With r2SCAN meta-GGA, we obtain for P-doped Si3Ge (P-4m2, 1.04% of Si sites substituted, 3.8×10²⁰ cm⁻³) (ordered alloy, q = 0 dopants in a periodic supercell, 4 Si first neighbours, undoped-host r2SCAN lattice parameters, -42m site symmetry, scalar-relativistic) (remark: not checked against measurements; another form is close in energy, and other methods may prefer it) a number of free electrons per dopant of 1.